Calculated properties

Within r2SCAN+rVV10, a T-phase (P4mm) KNbO₃ (001) layer between two grounded Fe (001) contacts (17 cation planes thick, ending in NbO2, bcc Fe strained to fit the film, abrupt single-domain model, at the interface that the polarization points away from) (remark: not checked against measurements) is found to have an areal density of contacts from the film's O to the electrode's Fe of 12.7 per nm², a shortest length of contacts from the film's O to the electrode's Fe of 1.96 Å, a mean length of contacts from the film's O to the electrode's Fe of 1.96 Å, an areal density of contacts from the film's Nb to the electrode's Fe of 31.7 per nm², a shortest length of contacts from the film's Nb to the electrode's Fe of 2.83 Å and a mean length of contacts from the film's Nb to the electrode's Fe of 2.95 Å.